{"formula": "a free-standing (110) film of 3 cation layers cut from monoclinic (P21/c) HfO2", "case": "bare", "xc": "r2SCAN+rVV10", "remark": "not checked against measurements; it may have no barrier to the lower form; only metastable", "mean bond length of O bound to 2 cations (at the face with the lower vacuum level) [Å]": 2.02, "mean Bader charge of O bound to 2 cations (at the face with the lower vacuum level) [e]": -1.26, "mean bond length of O bound to 3 cations (at the face with the lower vacuum level) [Å]": 2.18, "mean Bader charge of O bound to 3 cations (at the face with the lower vacuum level) [e]": -1.34}
{"formula": "free-standing (001) slab of nonpolar orthorhombic (Pbcn) ZrO2 with 5 cation layers", "case": "indexing cell: 5.0 × 5.6 × 5.2 Å, adsorbates: none", "xc": "r2SCAN+rVV10", "remark": "not checked against measurements; the Pbcn crystal isn't quite a minimum", "mean bond length of O bound to 2 cations (at the face with the higher vacuum level) [Å]": 1.98, "mean Bader charge of O bound to 2 cations (at the face with the higher vacuum level) [e]": -1.22, "mean bond length of O bound to 4 cations (at the face with the higher vacuum level) [Å]": 2.29, "mean Bader charge of O bound to 4 cations (at the face with the higher vacuum level) [e]": -1.38}